Calculated properties

gaseous Y(OH)(OiPr)2⁺, doublet, cation of: hydroxodiisopropoxoyttrium
functional: ωB97X-D3(BJ)
lowest Hirshfeld spin population on one isopropoxo ligand: 0.01
highest Hirshfeld spin population on one isopropoxo ligand: 0.97